First-principles data

r2SCAN predicts that an O atom (of a hydroxyl; neighbours In at 2.08 Å (which has 6 O), In at 2.18 Å (5 O); H at 0.995 Å; 1.0 Å from the defect) at interstitial H (charge -1; as a hydroxyl; nearest metals In at 2.5 Å, Ga at 2.5 Å, In at 2.6 Å, In at 2.6 Å and In at 2.9 Å) in amorphous In-Ga oxide (In:Ga = 2:1) (remark: not checked against measurements; a learned potential made the glass; it may ionize in a larger cell; metals trap two of the electrons, and in HSE06 such forms are almost never as stable as charge +1; includes a lasting rearrangement of the glass; without the cell's charged background, about 0.2 eV higher per unit of positive charge; with the core hole its sign may differ) has an O 1s XPS binding energy shift (initial-state approximation) referenced to the mean of all O sites in the defect-free film of 0.04 eV and an initial-state ΔBE(O 1s) vs. the same atom without the defect of 0.18 eV. harmonic transition-state theory on rev-vdW-DF2 predicts that the reaction Ru(EtCp)(dmpd)* → Ru(cyclo[C(CHCH3)CHCHCHCH])(dmpd)* + H* on Ru(0001) (dmpd: 2,4-dimethylpentadienyl) (remark: this method missed its lab check on barriers; an adsorbed state has a lower form, perhaps behind a barrier) has a log10 of the rate constant of the forward reaction in s⁻¹ at 200 °C of 10.2, a log10 of the rate constant of the forward reaction in s⁻¹ at 300 °C of 10.6 and a log10 of the rate constant of the forward reaction in s⁻¹ at 400 °C of 10.9. a collision-limit estimate on ωB97M(2)//PBE0-D3(BJ) predicts that the gas-phase reaction SnMe3(tBu) → SnMe3 + tBu (remark: not checked against measurements) has a log10(k∞,max/s⁻¹) at 200 °C of -8.6, a log10(k∞,max/s⁻¹) at 300 °C of -3.6 and a log10(k∞,max/s⁻¹) at 400 °C of 0.0. r²SCAN+rVV10 predicts that MoCl5 adsorbate on a hydroxylated α-Al2O3(0001) surface with a bridging OH coverage of 15.3 per nm² (coverage 0.73 per nm², reacted: MoOHCl5 (with OH from the surface, unbound)) (remark: not checked against measurements; other products may be lower) has an energy change on reactive adsorption of the gas-phase molecule (negative if exothermic) of -1.28 eV. ωB97M-V/C-PCM//B3LYP-D4 gives the aqueous cleavage of the Si-N bond of Si(NH2)3-N(CH3)SiH3 (a cluster model of SiCN) by water (helped by H3PO4) (3 further explicit waters, etchant at 1 mol/L, associative path) (remark: this method missed its lab check; no saddle was found, so a constrained structure stands in for it) an activation free energy from the separated reactants to the first transition state (Si–O bond formation) at 25 °C of 18.5 kJ/mol and a Gibbs energy of the ninth transition state relative to the separated reactants (Si-N breaks, 25 °C) of -3.6 kJ/mol. r²SCAN+rVV10//rev-vdW-DF2 gives the reaction Hacac* → acac* + H* on Mo(110) (Hacac: acetylacetone (enol), acac: acetylacetonate) (remark: not checked against measurements) a ΔrE for separately adsorbed species of -1.29 eV. r²SCAN+rVV10 gives RuO4 adsorbed on a full inhibitor layer of methanesulfonic acid (bound by MeSO3H + OH* → CH3SO3* + H2O; 3.4 per nm²) on amorphous SiO2 surface bearing 4.1 OH groups per nm² (cell footprint 1.45 nm²) (remark: one patch of a glass that a learned potential made; the slab has a lower form) a nearest-neighbour distance from the molecule's O to surface Si of 3.10 Å, a Ru height of the precursor above the pristine layer's top heavy atom of -0.2 Å and a net Bader charge of the adsorbed molecule of -0.02 e. LAK on r²SCAN geometries predicts that 4H-SiC (P63mc) with Al on 2.08% of the C sites (1.0×10²¹ cm⁻³) (periodic array of neutral dopants, site beside 4 Si (hexagonal), at the undoped r2SCAN lattice, site symmetry 3m, no spin-orbit coupling) (remark: not checked against measurements; another form is close in energy, and other methods may prefer it) has a magnetic moment per dopant atom of 1 μB, a μ(Al) of 0.15 μB and a magnetic moment on the atoms neighboring Al of 0.20 μB. LAK ΔSCF on r²SCAN geometries predicts that a hydroxyl's O at interstitial H (charge +1) in a-InGaO (In:Ga = 1:1) (remark: a learned potential made the glass; without the cell's charged background, about 0.2 eV higher per unit of positive charge; some sites include a lasting rearrangement of the glass) has an O 1s BE shift vs. the defect-free film's O mean (average of 16 sites) of 1.44 eV, a XPS binding-energy shift of O 1s from the oxygen average in the defect-free film (lowest value among 16 sites) of 0.66 eV, a highest of 16 site-resolved oxygen 1s binding-energy shifts, with the oxygen mean in the defect-free film taken as zero of 2.25 eV, an avg. ΔBE(O 1s) (3 sites bonded to 2 In, vs. mean O BE of the defect-free film) of 1.17 eV, an average O 1s binding energy of the 5 sites bonded to 2 In and 1 Ga minus the average for O in the defect-free film of 1.68 eV and an avg. ΔBE(O 1s) (3 sites bonded to 3 In, vs. mean O BE of the defect-free film) of 1.57 eV. r2SCAN gives S substituting for Sc at the coincidence interface of Al3Sc(111) with O-terminated α-quartz SiO2(0001) (one solute atom per 0.87 nm², matched at 3:4 surface cells, rotated by 30°, SiO2 strained by 1.7% and 1.7%) (remark: not checked against measurements; an idealized interface, with no sites tried inside the SiO2; the partner has distorted; a lower structure may exist; the conductor would break within itself first; the fracture surfaces are metastable; the bare oxygen-rich face may have a lower form) an energy to move a solute from a substitutional site in bulk Al3Sc to the Al3Sc fracture surface (negative if bound) of -3.53 eV. HSE06 on r²SCAN geometries gives a Zn atom (bonded to 5 O at 1.90 to 2.18 Å) in amorphous InGaZnO4 (defect-free, quenched sample 2) (remark: such values missed their lab check; a learned potential made the glass) a ⁶⁷Zn quadrupole coupling constant (C_Q) of -18.6 MHz. r²SCAN-D4//ωB97X-D3(BJ) predicts that the gas-phase dissociative electron attachment e⁻ + i-C3F7 → C3F6⁻ + F (parent molecule: heptafluoroisopropyl radical) (remark: not checked against measurements) has an Eth (thermochemical, 0 K) of 2.62 eV. rev-vdW-DF2//r²SCAN+rVV10 gives the reaction PH2* → PH* + H* (decomposition of an adsorbed fragment; the group's H moves to a surface Si atom that is three or more bonds from its site, and its P atom bonds to a surface Si atom that is two bonds from its site) at the two atoms of one dimer (Si-PH2 and Si-H) on otherwise pristine Si(001)-2×1 surface except for one C atom located just underneath the site (cell cross-section 2.36 nm² parallel to the surface) (remark: r2SCAN+rVV10 missed its lab check on barriers) an activation barrier relative to an intermediate of 0.78 eV and a reverse activation energy of 1.94 eV. transition-state theory on r²SCAN-D4//PBE0-D3(BJ) gives the gas-phase reaction SbH3 + HF → SbH2F + H2 (remark: not checked against measurements; the barrier from the reactants' complex may be much higher) a log10 of the rate per molecule in s⁻¹ at a co-reactant partial pressure of 100 Pa and 200 °C of -9.9, a log10 of the rate per molecule in s⁻¹ at a co-reactant partial pressure of 100 Pa and 300 °C of -7.5 and a log10 of the rate per molecule in s⁻¹ at a co-reactant partial pressure of 100 Pa and 400 °C of -5.7. PBE0-D3(BJ)//ωB97X-D3(BJ) predicts that the gas-phase dissociative electron attachment e⁻ + SeH(OtBu) → SeH + OtBu⁻ (remark: not checked against measurements) has an Eth (thermochemical, 0 K) of 0.45 eV. PBEsol gives anatase-phase TiO2 in which 1 La and 1 Ta replace Ti atoms in a cell of 16 formula units (lowest in energy of the arrangements tried, relaxed to σij = 0, C2 space group, ideal anatase frame with a ≤ b, one domain, fixed-strain response at 0 K) (remark: the same calculation in r2SCAN+rVV10 missed its lab check; the cell is polar, so this may be a frozen ferroelectric's response) a dielectric constant along b between fields of ±1 MV/cm of 43.3, a polarisation response to a 1 MV/cm field along b, in the less polarisable sense of 3.71 μC/cm2, an energy-storage density W at E = 1 MV/cm (E ∥ b, stiffer polarity) of 1.84 J/cm³, a ΔPb from 0 to 1 MV/cm (E ∥ b, softer sense) of 3.78 μC/cm2 and a stored energy density U under an electric field of 1 MV/cm in the more polarizable sense along b of 1.89 J/cm³. r²SCAN molecular dynamics predicts that the recoil ejection of F from the surface of initially bare W(110), then modified (added F: 1.2 per nm²) (kick along the outward normal to the F atom, which has 2 F-W bonds to the surface and is outermost, 0.85 nm² cell at 0 K, one trajectory after a recoil of 5.294 eV) (remark: the fragment may still share charge with the slab where its flight was stopped) has a maximum restoring force F_max on F of 2.85 eV/Å, an outward normal displacement of F at peak force of 0.62 Å, a polar emission angle as the F comes clear of the surface of 0 deg, a lateral kinetic energy of the F atom as it clears the surface of 0.00 eV, an instantaneous kinetic energy of the substrate atoms as the F breaks clear of 0.08 eV and a largest substrate-atom displacement u_max at the instant the emitted F gets clear of 0.05 Å. transition-state theory on HSE06-D3(BJ)//r²SCAN+rVV10 gives the reaction N-H* + Ti(NMe2)4 → N-Ti(NMe2)3* + HNMe2 (Ti(NMe2)4 = tetrakis(dimethylamido)titanium) at a full inhibitor layer of acetic acid (bound by AcOH + NH2* → C2H3O2* + NH3; 4.3 per nm²) on amorphous Si3N4 surface with 4.3 NH2 nm⁻² and 4.3 NH nm⁻² (supercell area 1.16 nm², p_gas = 10 Pa) (remark: not checked against measurements; its edge-sharing tetrahedra may be unusually reactive; one patch of a glass that a learned potential made; the slab has a lower form; with estimated vibrations) a common logarithm of the net per-site reaction rate in s⁻¹ at 150 °C, competition from other reactions ignored of -14.8, a common logarithm of the net per-site reaction rate in s⁻¹ at 250 °C, competition from other reactions ignored of -12.9 and a common logarithm of the net per-site reaction rate in s⁻¹ at 350 °C, competition from other reactions ignored of -11.6. rev-vdW-DF2//r²SCAN+rVV10 predicts that Si(100)-(2×1) with one OH and one H on each dimer (OH all on the same side of the row) and adsorbed TaCl5 (adsorbed without dissociation, 0.85/nm²) (remark: not checked against measurements) has an adsorbate binding energy Eb (more negative = stronger binding) of -1.35 eV. detailed balance with unit sticking on rev-vdW-DF2 predicts that SiF3I on Ni-terminated delta-Ni2Si(100) (axes b < a < c) (remark: this method missed its lab check on binding energies) has a base-10 logarithm of the desorption rate constant in s⁻¹ at 200 °C of 8.6, a base-10 logarithm of the desorption rate constant in s⁻¹ at 300 °C of 9.8 and a base-10 logarithm of the desorption rate constant in s⁻¹ at 400 °C of 10.7. transition-state theory on rev-vdW-DF2//r²SCAN+rVV10 gives the reaction Hf(MeCp)2Me(OMe) → Hf(MeCp)2Me* + OMe* (Hf(MeCp)2Me(OMe) = methoxo(methyl)bis(methylcyclopentadienyl)hafnium) on bare TiN(100) (1.16 nm² cell, gas at 10 Pa) (remark: this method missed its lab check on sticking probabilities; with estimated vibrations) a lg(k/s⁻¹) for the reaction starting from the adsorbed state, 250 °C of 3.1. r2SCAN predicts that the CoSi2(111)/3C-SiC(111) coincidence interface (Si/Si termination) containing interstitial N (interfacial solute density of one atom per 1.10 nm², 9:13 surface cells in coincidence at 13.9°, SiC side strained by 1.5% and 1.5%) (remark: not checked against measurements; an idealized interface, with no sites tried inside the SiC) has an interstitial-solute segregation energy to the CoSi2 fracture surface from bulk CoSi2 (negative for favorable segregation) of -1.34 eV. HSE06 gives an O vacancy with added Cl near the interface of amorphous HfO2 on amorphous In2O3 (5.4 Å into the amorphous HfO2 from interface 1) (remark: one site in one model; shallow levels aren't counted) a charge state stable throughout the band gap of amorphous In2O3 of 1 e. r2SCAN gives Zr at the coincidence-site-lattice interface Ru(0001)/β-Si3N4(0001) (interfacial solute density of one atom per 1.58 nm², 25:3 surface cells in coincidence at 30°, Si3N4 side strained by 2.6% and 2.6%) (remark: this method missed its lab check; an idealized interface, with no sites tried inside the Si3N4) a Rice-Wang change in work of separation per solute atom, solute on the Ru fracture surface (negative if embrittling) of 0.86 eV and a change in work of separation per unit area (solute on the Ru fracture surface) of 0.09 J m-2. r²SCAN-D4//PBE0-D3(BJ) predicts that the gas-phase reaction SiI(CH3)3 → C2H6 + SiICH3 (remark: not checked against measurements) has a ΔrH(298 K) of 253.9 kJ/mol. CCSD(T)//ωB97X-D3(BJ) gives the gas-phase dissociative electron attachment e⁻ + TaClBr → TaCl⁻ + Br (remark: not checked against measurements; includes a large, rough spin-orbit shift; a ground state's spin is unsure) an Eth (thermochemical, 0 K) of 3.18 eV. r²SCAN+rVV10 predicts that a Hf atom (bonded to 4 N, and to Ni of the surface) of intact adsorbed Hf(NMe2)4 on clean NiAl(110) (θ = 1.08 nm⁻²) has a minimum bond distance r_min(Hf–N) of 2.03 Å, a maximum bond distance r_max(Hf–N) of 2.34 Å, a Hf–Ni bond length to the surface of 2.68 Å and a vertical position with respect to the top non-H surface atom prior to adsorption of 2.5 Å. r²SCAN-D4//rev-vdW-DF2 predicts that solid Zr(C8H16NO)4 (C8H16NO has SMILES CC(C)N=C([O-])C(C)(C)C) (molecular crystal, space group Cc, 2 formula units per primitive cell) (remark: the same calculation in rev-vdW-DF2 missed its lab check on differences between like compounds; melting and decomposition are ignored; this method overstates metal-organics' vapor pressures, on average over tenfold) has a decimal logarithm of the saturated vapour pressure in Pa at 25 °C of -4.8, a decimal logarithm of the saturated vapour pressure in Pa at 200 °C of 3.7, a decimal logarithm of the saturated vapour pressure in Pa at 250 °C of 5.1, a decimal logarithm of the saturated vapour pressure in Pa at 300 °C of 6.2 and a T_sub(P_vap = 1 Torr) of 426 K. HSE06 on r²SCAN+rVV10 geometries predicts that lanthanum-doped Hf0.5Zr0.5O2, antipolar orthorhombic phase (Pbca), 6.25% of cation sites doped, 1.56% of oxygen sites vacant as compensation (polar-phase (001) in-plane lattice, ε∥ = +2%, this phase in its lowest-energy epitaxial orientation, single quasirandom Hf15Zr15La2O63 supercell) (remark: not checked against measurements) has a calculated electronic band gap (counting any defect levels) of 5.21 eV. RPBE//r²SCAN+rVV10 predicts that the reaction Hf(C2H5)* + F* + Zn(C2H5)2(g) → Hf(C2H5)2* + ZnF(C2H5)(g) at a top Hf atom (originally bonded to 5 F and 1 O) on amorphous HfO2 with 6.7 F per nm² (1.19 nm² cell) (remark: not checked against measurements; a state may be metastable; one patch of a glass that a learned potential made; the surface is metastable, as it has a lower form) has a reaction energy of ligand uptake of 1.76 eV. PBEsol + dilute-defect thermodynamics predicts that antisite molybdenum on the aluminum sublattice in Mo3Al8 (C2/m) (Al(4i), nearest neighbor Al at 2.65 Å, β = 101°) (remark: not checked against measurements) has a low-T effective defect formation energy, E_f^eff, for the on-stoichiometry crystal of 2.66 eV. r2SCAN gives RhHf (Pm-3m) (geometry optimized at the r²SCAN level) (remark: the lattice has imaginary phonons at 295 K in one or more functionals) a vF (Fermi-surface average) of 6.39 ×10⁵ m/s.